scalar-relativistic CCSD(T) predicts that an isolated He⁰–Ti⁰ atom pair (lowest electronic state found, spin-unrestricted) (remark: unlike r2SCAN's) has a net number of unpaired spins (2.4 Å apart) of 2.
scalar-relativistic r²SCAN gives an isolated Mg⁰–Si⁰ atom pair (lowest electronic state found, spin-unrestricted) a net number of unpaired spins (2 Å apart) of 2.